First-principles data

Na3BaGe3 (space group C2/m) was studied in r2SCAN, where its compression modulus equals 23 GPa. Within r2SCAN, BaTiOF4 (space group Pbcm) is found to have a compression modulus of 61 GPa. Within r2SCAN, Y6Ga2Al (space group Pnma) is found to have a compression modulus of 57 GPa. Within r2SCAN, Hf3Pd4 (space group R-3) is found to have a compression modulus of 170 GPa. Within r2SCAN+rVV10, CdIn3AsTe4 (space group P1) is found to have a compression modulus of 33 GPa. VOs (space group Pm-3m) was studied in r2SCAN, where its compression modulus equals 295 GPa. KCdScTe3 (space group Cmcm) was studied in r2SCAN+rVV10, where its compression modulus equals 25 GPa. NiAs-type palladium antimonide was studied in r2SCAN, where its compression modulus equals 115 GPa.